DFT results

According to PET-OMat-S (machine-learned potential), the gallium aluminum bismuth antimonide GaAlBiSb [Cc, No. 9] has a volume of 31.8 Å³/atom.
According to rSCAN, InAlPAs [Cc, No. 9] has a calculated band gap of 1.73 eV.
According to B1WC, In3GaSe2S2 [Cm, No. 8] has a calculated band gap of 2.11 eV.
According to r2SCAN, the rubidium indium selenide RbInSe [Cmcm, No. 63] (-1% uniaxial strain along [010]) has a lattice constant a of 4.119 Å, a lattice constant b of 18.18 Å, a lattice constant c of 5.388 Å, a density of 4.598 g/cm³, a mean distance to the nearest neighbour of 2.998 Å and a shortest distance from Rb to its first shell of neighbours of 3.472 Å.
At the r2SCAN level, CsAgAsCl6 [C2, No. 5] shows a lattice constant a of 7.078 Å, a lattice constant b of 11.44 Å, a lattice constant c of 7.542 Å, a density of 2.880 g/cm³, a mean distance to the nearest neighbour of 2.515 Å and a β of the conventional cell of 93.98 °.
At the PBEsol level, InB3Sb4 [Cm, No. 8] shows a formation energy of 0.46 eV/atom.
At the MACE-MPA-0 (machine-learned potential) level, FePt4 intermetallic [I4/m, No. 87] shows an elastic constant C44 of 116.3 GPa, a Poisson's ratio (Hill average) of 0.342, a longitudinal speed of sound in a polycrystal of 4.388 km/s, a transverse speed of sound in a polycrystal of 2.148 km/s and an elastic Debye temperature of 290.9 K.
According to r2SCAN, Ti4B3C [Cm] (remark: doubtful: the cell and its end members may not have kept one structure) has an energy of mixing from TiB and TiC in the Cmcm structure of 79.85 meV/atom.
At the PBEsol level, the cesium rubidium tantalum selenide CsRb2TaSe4 [I-42m, No. 121] (remark: doubtful: the cell is unstable against strain in DFT) shows an elastic constant C11 of 34.81 GPa, an elastic constant C12 of 3.62 GPa, an elastic constant C13 of 3.30 GPa, an elastic constant C33 of 35.81 GPa and an elastic constant C44 of -4.01 GPa.
According to r2SCAN+rVV10, RhZnAl4 intermetallic [I4_1/amd, No. 141] has a density of states within about 0.4 eV of the Fermi level of 0.357 states/eV per atom.
At the LDA level, LaZn2GaAl intermetallic [Imm2, No. 44] shows a formation energy of -0.52 eV/atom.
According to SG4, ZrTaAg intermetallic [P4/nmm, No. 129] has a volume of 18.7 Å³/atom.
According to r2SCAN, Sr2RhAl [R3m] (remark: doubtful) has a Drude plasma energy (along c) of 2.992 eV.
At the r2SCAN+D4 level, Li2TlPO4 [I-42m, No. 121] shows a calculated smallest direct gap of 3.918 eV.
According to DD-RSH-CAM, Sc5GaN6 [Pmmm] (on the lattice of Sc5InN6) has a calculated smallest direct gap of 1.583 eV.
According to MS2, the nickel zinc germanide Ni2Zn2Ge [P-3m1, No. 164] (remark: doubtful: it includes the strain energy of another functional's geometry) has a formation energy of -0.23 eV/atom.
According to PET-MAD-S 1.6 (machine-learned potential), Hf5Zn intermetallic [P-62m, No. 189] has an elastic constant C44 of 43.21 GPa, a Poisson's ratio (Hill average) of 0.297, a longitudinal speed of sound in a polycrystal of 3.418 km/s, a transverse speed of sound in a polycrystal of 1.837 km/s and an elastic Debye temperature of 221.5 K.
According to PBEsol, Ti2CuSn intermetallic [P4/mmm, No. 123] has an elastic constant C13 of 108.5 GPa, an elastic constant C33 of 199.8 GPa, an elastic constant C44 of 100.2 GPa, a Poisson's ratio (Hill average) of 0.315, a longitudinal speed of sound in a polycrystal of 5.309 km/s and a transverse speed of sound in a polycrystal of 2.760 km/s.
At the r2SCAN0+SOC level, weberite-type La3TaO7 (-3% uniaxial strain along [010]) shows a calculated smallest direct gap of 5.979 eV. Experiment gives unstrained La3TaO7 (orthorhombic weberite, Cmcm) a band gap of 4.6 eV.
At the PBEsol level, the barium strontium copper arsenide BaSrCuAs2 [Cmc2_1, No. 36] shows a lowest optical phonon at the zone centre (negative if imaginary) of 52.60 cm⁻¹.
According to rSCAN, LaYCN2O2 [P3m1, No. 156] (remark: doubtful: it includes the strain energy of another functional's geometry) has a formation energy of -2.36 eV/atom.
According to PET-OMat-S (machine-learned potential), Sc4HfTiIn6 intermetallic [I4/mmm, No. 139] (+2.25% biaxial strain in the (001) plane) has an energy relative to the unstrained cell of 5.435 meV/atom and a mean in-plane stress, positive in tension of 1.741 GPa.
According to r2SCAN+D3(BJ)-ATM, the lithium lanthanum gallium oxide Li2LaGaO4 [I-42m, No. 121] has a hole mass (harmonic mean over directions) of 1.805 m_e.
According to r2SCAN, the lutetium zirconium nitride LuZr2N3 [I4/mmm, No. 139] has a resistivity times mean free path, ρλ (along c) of 16.53 10⁻¹⁶ Ω m².